crystal  space group  system  theory  remark  computed band gap [eV]
LaYAl₂O₆  Imm2  pressurized to 6 GPa  HSE06@PBE  -  6.0
TlCaSbCl₆  P312  at the lattice parameters of CsCaSbCl₆  HSE06  -  4.1
CHN₅O₃  Cc  -  HSE06+D3  -  4.8
CsBH₂F₂  Imm2  -  DD-r²SCANH  -  9.6
Ni₅Co₂Sn  I4/mmm  -  HSE03  -  0.0
ZnMg₅Se₄Te₂  P3m1  -  PBEsol+D3  -  1.0
Cs2PtF5  P4/mmm  -  mTASK  -  0.0
Al₃BN₄  R3m  -  LDA  -  3.0
D019 MoCo₃  -  -  HISS  -  0.0
TaIr₂Co  Ama2  -  PBEsol  -  0.0
CaIn₂PbCl₆  R3  -  HSE06  -  4.4
Ba₂ZnBi₂  Cmc2₁  -  HSE06  -  0.3
InNbS₃  P2₁/m  (100) plane strained biaxially by -0.5%  HSE06+D3(BJ)  -  0.0
MgCdHgTe₃  C222₁  -  MN12-SX  doubtful: differences from other cells or methods may come from unequal k-meshes, smearings or other settings  1.4
Sn4SiCGe4  P1  at 1 GPa  HSE06  -  0.5
Au₂GeSe₃  Cmc2₁  (100) plane strained biaxially by +1.5%  M06-SX  -  1.8